Formula; Symmetry; Case; Method; Remark; Result
gallium oxide Ga2O3; R-3c; corundum-type structure, in tension along [10-10], other stresses relaxed; DFT (PBEsol); not checked against measurements; nominal tensile strain at the stress maximum 10 %
H_ad on the Si-terminated Mo3Si(110) slab already carrying 8.9 C adatoms per nm²; -; 1.35 nm² cell; rev-vdW-DF2; "this method missed its lab check on clean surfaces; the surface itself rearranges; may include a further rebuilding of the surface"; "formation energy E_f with respect to gaseous H2 -0.60 eV; adsorption energy penalty vs. the clean surface (positive = weaker binding) -0.52 eV"